Calculations on a C dangling bond (backed by three Si) with added SH near the interface of SiO2 on the polar faces of 4H-SiC (0.9 Å deep in 4H-SiC, interface 2, C-face (000-1) 4H-SiC/SiO2) with TASK (remark: one site in one model; shallow levels aren't counted; a lower structure may be missing) yield an equilibrium charge state for E_F = E_VBM of 4H-SiC of 1 e and an equilibrium defect charge with E_F aligned to the bottom of the conduction band of 4H-SiC of 0.00 e.